Crystal & Case & Theory & Remark & Result \\
\hline
α-cristobalite SiO$_2$(101) with single silanols (one OH per surface Si) at 4.9 per nm² & reaction O-Hf(C5H5)(NMe2)2* + H2O + H2O → O-Hf(C5H5)(NMe2)(OH)* + HNMe2 + H2O (co-reactant's ligand exchange; following O-H* + HfCp(NMe2)3 → O-Hf(C5H5)(NMe2)2* + HNMe2; the grafted Hf is bonded to one O of the surface), 1.63 nm² surface cell & RPBE//r2SCAN+rVV10 & not checked against measurements & co-adsorption energy of the two molecules in the initial state, with negative values meaning binding 0.58 eV; energy change on going from the separated reactants to the separated products -0.98 eV; reaction energy ΔE, separated reactants → separated products, at the most favorable site found -0.98 eV; pre-desorption reaction energy, from separated reactants to adsorbed products -0.28 eV; total desorption energy for the two gaseous byproducts -0.70 eV \\
Si(111) whose top-layer Si atoms each carry one H & etch step (*Si)2SiF2 + HF(g) + H2O(g) → (*Si)SiF3 + *SiH + H2O(g) (HF breaking the Si-Si back bond, with H2O as the proton's relay; once the site has reacted with 1 HF), 1.15 nm² surface cell & r2SCAN+rVV10 & not checked against measurements & total co-adsorption energy of the two molecules in the initial state, negative for binding -0.78 eV; energy change of reaction, separated reactants to products after desorption -1.24 eV; energy of the adsorbed product state with respect to the separated reactants -1.47 eV; E$_{des}$ of the gaseous product 0.24 eV \\